AlN, vacancy-yttrium pair (v_N–Y_Al), charge 0, spin 1/2, about Cs symmetry, nucleus: N with 4 Al at 1.87 to 1.90 Å, 3.68 Å from the atom with the most spin, mean of 2 alike / PBEsol on HSE06 geometries / ¹⁴N isotropic hyperfine coupling constant 14.8 MHz / ¹⁴N anisotropic hyperfine constant b (A∥ = a + 2b) 1.80 MHz / Voronoi spin population of the atom 0.042 electrons